First-principles data

The (010) surface of Sc3GaAlN5 in Imm2 (4.4 Å film) was studied in DFT-HSE06, where its mean nearest-neighbour (NN) spacing equals 2.089 Å, its extent of the slab's atomic coordinates along the surface normal equals 2.696 Å and its closest atom–atom distance equals 1.997 Å.

Within DFT-r2SCAN, Nb₂CN(100) surface in Imm2, orthorhombic (8.9 Å film) is found to have a mean nearest-neighbour (NN) spacing of 2.145 Å, an extent of the slab's atomic coordinates along the surface normal of 7.293 Å and a closest atom–atom distance of 2.008 Å.

Within DFT-r2SCAN, La₂Pd₄P₃(100) surface in I4̄m2, tetragonal (8.3 Å film) is found to have a mean nearest-neighbour (NN) spacing of 2.531 Å, an extent of the slab's atomic coordinates along the surface normal of 6.714 Å and a closest atom–atom distance of 2.313 Å.

The (100) surface of Co2Al in Cmmm (8.0 Å film) was studied in DFT-PBEsol, where its mean nearest-neighbour (NN) spacing equals 2.382 Å, its extent of the slab's atomic coordinates along the surface normal equals 6.160 Å and its closest atom–atom distance equals 2.326 Å.

Within DFT-HSE06, LaBrI₂(001) surface in P2₁/m, monoclinic (7.5 Å film) is found to have a mean nearest-neighbour (NN) spacing of 3.197 Å, an extent of the slab's atomic coordinates along the surface normal of 6.338 Å and a closest atom–atom distance of 3.087 Å.

MnNiP(100) surface in P4/nmm, tetragonal (8.4 Å film) was studied in DFT-r2SCAN, where its mean nearest-neighbour (NN) spacing equals 2.286 Å, its extent of the slab's atomic coordinates along the surface normal equals 7.257 Å and its closest atom–atom distance equals 2.219 Å.

L12 TiAl₃(111) surface (6.8 Å film) was studied in DFT-r2SCAN, where its mean nearest-neighbour (NN) spacing equals 2.740 Å, its extent of the slab's atomic coordinates along the surface normal equals 4.910 Å and its closest atom–atom distance equals 2.659 Å.

The (001) surface of FeAl3 in P42/mnm (9.4 Å film) was studied in DFT-r2SCAN, where its mean nearest-neighbour (NN) spacing equals 2.327 Å, its extent of the slab's atomic coordinates along the surface normal equals 8.847 Å and its closest atom–atom distance equals 2.299 Å.